Q: What does r²SCAN give for the ordered Hf0.5Zr0.5N (11-20) surface [P-6m2] (7.9 Å film)?
A: The mean nearest-neighbor separation is 2.156 Å, the slab thickness between the outermost nuclei is 6.328 Å and the shortest interatomic distance is 2.063 Å.

Task: estimate the PBE+D3(BJ) result for BiSbTe3 [P2/m].
Answer: average volume per atom 32.7 Å³ per atom

Task: estimate the PBEsol result for the Mo3Ti2 (100) surface [C2/m] (19.0 Å film).
Answer: γ_surf 2.49 J/m²

Task: estimate the r2SCAN+D3(BJ) result for MoVS4 [P-6m2].
Answer: D(E) averaged from about 0.4 eV below to about 0.4 eV above EF 0.157 states/eV per atom, spin polarisation near the Fermi level -36.11 % and maximum site-projected spin moment 0.845 Bohr magnetons

Q: What does LDA give for InTi4C2Sb [P-6m2] (remark: doubtful: it includes the strain energy of another functional's geometry)?
A: The ΔHf is -0.76 eV atom⁻¹.

Task: estimate the PBE result for ordered NbZr0.5Ti0.5O4 [I4/mmm] (remark: doubtful).
Answer: D(E) averaged from about 0.4 eV below to about 0.4 eV above EF 0.599 states/eV per atom and spin polarisation near the Fermi level 21.92 %

Q: What does BLYP give for a neutral Mo monovacancy in MoTaN2 [P-3m1] (36-atom cell, from the pure elements) (remark: doubtful: it includes the strain energy of another functional's geometry)?
A: The E_form is -0.34 eV.

Q: What does rev-vdW-DF2 give for a two-dimensional structure of ReMoS2Se2 [Cm] (2 layers) (remark: doubtful)?
A: The workfunction is 4.68 eV.

Task: estimate the PBEsol result for ZnCdMg2TeSO2 [Pm].
Answer: incompressibility 41 GPa

Q: What does PBE give for Zr substituting for Hf (next to 6 C) in Hf4C3N [R-3m] (under -0.5% of biaxial strain in the (0001) plane ({111} on the underlying cubic axes), 25% Zr)?
A: The cell length a is 3.256 Å, the cell length c is 32.31 Å, the average distance from the dopant site to its 6 nearest neighbors is 2.343 Å and the volumetric strain based on volume per atom is 0.524 %.

Q: What does LDA give for a neutral Ti monovacancy in VTiS4 [P-3m1] (under -2.4% of biaxial strain in the (0001) plane, 24-atom cell, from the pure elements) (remark: doubtful: it includes the strain energy of another functional's geometry)?
A: The E_form is 7.05 eV.

Task: estimate the PBE result for ordered Al0.25In0.5Ga0.25N [Cm].
Answer: conduction-band effective mass 0.10 m₀

Task: estimate the r²SCAN result for a neutral P vacancy (site 3 of 3) in TaNb3P4 [C2] (32-atom cell, from the pure elements).
Answer: E_form 4.48 eV

Q: What does PBE give for Al3N2As [Imm2]?
A: The cell length a is 3.299 Å, the cell parameter along the b axis is 10.35 Å and the cell length c is 4.825 Å.

Task: estimate the PBEsol result for the AlAuNi2Sb2 (11-20) surface [R3m] (6.2 Å film).
Answer: mean nearest-neighbor separation 2.495 Å, slab thickness between the outermost nuclei 4.407 Å and shortest interatomic distance 2.377 Å

Task: estimate the PBE result for Zr at the Nb position in ordered LiTa0.5Nb0.5O3 [R-3] (1 in 4).
Answer: cell length a 5.227 Å, cell length c 13.96 Å, average distance from the dopant site to its 6 nearest neighbors 2.090 Å and volumetric strain based on volume per atom 1.412 %

Task: estimate the PBEsol result for Hf at the Ta position in Ta2O5 [Pmmn] (12.5% Hf).
Answer: cell length a 3.859 Å, cell parameter along the b axis 13.09 Å, cell length c 3.883 Å, average distance from the dopant site to its 6 nearest neighbors 2.059 Å and volumetric strain based on volume per atom 1.331 %

Task: estimate the PBE result for the CoFe2 (100) surface [Fmmm] (4.3 Å film).
Answer: γ_surf 2.55 J/m²

Q: What does PET-OMat-S (machine-learned potential) give for ThCr2Si2-type Co2SrP2?
A: The ΔHf is -0.85 eV atom⁻¹.

Q: What does HSE06@PBE give for GeBi2Sb2Te7 [P3m1]?
A: The computed largest energy gap near the Fermi level is 0.457 eV and the computed electronic gap between occupied and empty levels is 0.457 eV.

Task: estimate the HSE06@PBE result for ordered Sn0.25Si0.5Ge0.25O2 [P-1].
Answer: computed E_gap 4.40 eV

Task: estimate the PBE result for ordered W0.25Mo0.75S1.5Se0.5 [P3m1].
Answer: computed largest energy gap near the Fermi level 0.399 eV and computed electronic gap between occupied and empty levels 0.399 eV

Task: estimate the MACE-MPA-0+D3(BJ) (machine-learned potential) result for a two-dimensional structure of ordered Al0.875Ga0.125Te0.5Se0.5 (remark: doubtful: the cell and its end members may not have kept one structure).
Answer: enthalpy of mixing from the two-dimensional end members Ga2TeSe and Al2TeSe of the same structure type -12.30 meV atom⁻¹

Q: What does PET-OMat-S (machine-learned potential) give for ordered Mg0.7Cd0.1Zn0.2S0.6Se0.4 [P1]?
A: The polycrystalline shear modulus in the Voigt-Reuss-Hill approximation is 19.70 GPa, the polycrystalline Young's modulus (Hill) is 52.44 GPa, the ω_max(Γ) of the simulation cell is 353.0 cm⁻¹, the mixing energy relative to Cd4ZnS3Se2 and Mg4ZnS3Se2 in the Imm2 structure is -2.400 meV atom⁻¹, the Poisson's ratio from the Hill-averaged bulk and shear moduli is 0.331 and the aggregate compressional wave velocity VP is 4.963 km s⁻¹.